According to rMS-RPBEl, tetragonal TaRhNi2 [I4/mmm] has a mean Fermi velocity of 2.104 10⁵ m/s.

According to TPSS, tetragonal Ba3Y [P4/mmm] (remark: doubtful) has a mean Fermi velocity of 2.286 10⁵ m/s.

At the r2SCAN+D3(BJ) level, BiSbAs2 [R3m] (-1% uniaxial strain along [1-100]) (remark: doubtful) shows a mean Fermi velocity of 5.024 10⁵ m/s.

At the HSE06 hybrid DFT level, tetragonal HfAgGa2 [P4/mmm] (remark: doubtful) shows a mean Fermi velocity of 8.769 10⁵ m/s.

According to HSE06 hybrid DFT, orthorhombic W2RuCu [Cmmm] (on the lattice of W2RuPt) (remark: doubtful) has a mean Fermi velocity of 6.007 10⁵ m/s.

According to optB86b-vdW, cubic MnRh2Ti [Fm-3m] (on the lattice of MnRh2Ga) (remark: doubtful) has a mean Fermi velocity of 3.691 10⁵ m/s.

According to HSEsol, tetragonal VRh2Pd [P4/mmm] has a mean Fermi velocity of 3.969 10⁵ m/s.

At the HISS level, V2CuSi [P4/mmm] (on the lattice of V2CuAl) (remark: doubtful) shows a mean Fermi velocity of 5.516 10⁵ m/s.

At the HSE06 hybrid DFT level, tetragonal Ir2InGa [P4/mmm] (remark: doubtful) shows a mean Fermi velocity of 9.282 10⁵ m/s.

At the r2SCAN meta-GGA level, orthorhombic ZrZnSb2 [Amm2] (remark: doubtful) shows a mean Fermi velocity of 5.563 10⁵ m/s.

At the MS-PBEl level, tetragonal CaLa2Zn [P4/mmm] (-1.6% biaxial strain in the (100) plane) (remark: doubtful) shows a mean Fermi velocity of 2.473 10⁵ m/s.

According to DFT (PBEsol), Pd2GeSi [P4mm] (remark: doubtful) has a mean Fermi velocity of 7.077 10⁵ m/s.

At the HSE06 hybrid DFT level, RhPtZnGa [Pmmm] (remark: doubtful) shows a mean Fermi velocity of 8.226 10⁵ m/s.

According to r2SCAN meta-GGA, PtCu3 [Pm-3m] (-1.2% biaxial strain in the (001) plane) (remark: doubtful) has a mean Fermi velocity of 6.130 10⁵ m/s.

According to DFT (PBEsol), cubic V2MoFe [Fm-3m] (remark: doubtful) has a mean Fermi velocity of 2.345 10⁵ m/s.

According to vdW-DF2, Ru2SiP [P4/mmm] (remark: doubtful) has a mean Fermi velocity of 5.007 10⁵ m/s.